Simulation summary

At the DFT (LDA) level, a cell of 16 CaO formula units in the NaCl structure with 4 Zn substituting for Ca (Cm structure, one quasi-random supercell, no external stress, pseudo-cubic axes a, b, c from shortest to longest) (remark: not checked against measurements; functionals give different space groups; includes local shifts around the defects) shows an average polar displacement of Ca along a of 0.004 Å, a mean polar off-centring of calcium along the b axis of 0.004 Å and a mean polar displacement Δ_Ca along c of 0.027 Å.